Within the study of adsorption in HSE06+D4 (starting from r2SCAN's structures), the (100) facet of indium gallium aluminum oxide (InGa2AlO6) (P-1) (slab: large) is found to have an OH adsorption energy (HSE06+D4) of 2.25 eV.